With PBEsol+D3, we obtain for Li2BeSiTe4 in P1 (+4.5% biaxial strain in the (001) plane, other dimensions held) an electron band mass of 0.46 m₀. Calculations on an ultrathin sheet of indium monoselenide (uniaxial ε = -0.8% along the shortest lattice translation) with GGA-PBEsol yield an electron band mass of 0.18 m₀. With HSE, we obtain for Zn₃SeTe₂ in #21 (under biaxial strain of +0.75% in the (001) plane) an electron band mass of 0.09 m₀. Calculations on Ge3Bi2Te6 in R-3m with rev-vdW-DF2 yield an electron band mass of 0.11 m₀. Calculations on dry ice (carbon dioxide) with HSE06+D3 yield an electron band mass of 0.71 m₀. Calculations on AgF₂H in #166 with rSCAN yield an electron band mass of 0.56 m₀. With rev-vdW-DF2, we obtain for Sr₂SnI₆ in #166 an electron band mass of 0.40 m₀. With HISS, we obtain for HgCoC₄N₄Se₄ in #82 (under biaxial strain of +0.8% in the (001) plane) an electron band mass of 5.66 m₀. Calculations on SnSi₄C₅ in #156 with GGA-PBEsol yield an electron band mass of 0.36 m₀. With GGA-PBEsol, we obtain for Pb₂GaO₃Br in #129 (at 9 GPa) an electron band mass of 0.30 m₀. With rVV10, we obtain for C₈H₇ClO₂Ru in #2 (+3% biaxial strain parallel to (001), zero out-of-plane strain) an electron band mass of 2.65 m₀. Calculations on barium orthosilicate in #11 (under biaxial strain of -2.4% in the (100) plane) with r²SCAN (remark: doubtful) yield an electron band mass of 1.13 m₀. Calculations on Cs₂K₄I₅Br in #38 ([001], [010] shear strain component = +1.8%) with HSE yield an electron band mass of 0.37 m₀. Calculations on B₂SbAs in #8 (uniaxial strain ε = +2% along [100]) with HSE yield an electron band mass of 0.29 m₀. With HSE06+D3, we obtain for selenium monosulfide in #1 an electron band mass of 0.81 m₀. With r²SCAN, we obtain for BaLuTe₂Br in #123 an electron band mass of 0.27 m₀.